Simulation summary

Ru substituting for Ir in LaIrO4 in P21/c (1 in 4) was studied in HSE (remark: doubtful: it includes the strain energy of another functional's geometry), where its substitution energy equals -3.16 eV.
Within MACE-MPA-0 (machine-learned potential), Zn5Ag2Ni in I4/mmm, No. 139 (remark: doubtful: it relaxed to a cell whose proportions differ from the given one's by over 8%) is found to have a formation energy of -0.09 eV per atom.
the (010) Sc5PS4 surface in Immm, No. 71 (10.3 Å thin film) was studied in HISS, where its density of states within about 0.2 eV of the Fermi level equals 0.498 states/eV per atom.
PtBaTe in P6_3/mmc, No. 194 was studied in GGA-PBEsol, where its bulk modulus equals 65 GPa.
Within GGA-PBEsol, Cu3VSTe3 in R3m (remark: doubtful) is found to have a mean electronic relative permittivity of 11.33 and a long-wavelength refractive index (mean over directions) of 3.366.
Indium on the zinc site (site 1 of 3) in Zn4PdBa2Ge3 in C222, No. 21 (substituted fraction x = 1/12) was studied in HSE, where its density of states within about 0.4 eV of the Fermi level equals 0.206 states/eV per atom.
the (110) SnAg4La5 surface in P4/mmm, No. 123 (10.5 Å thin film) was studied in HSE, where its density of states within about 0.2 eV of the Fermi level equals 0.818 states/eV per atom.
In6AuAg2Ni3Pd3 in R3, No. 146 was studied in HISS, where its theoretical band gap equals 0.00 eV.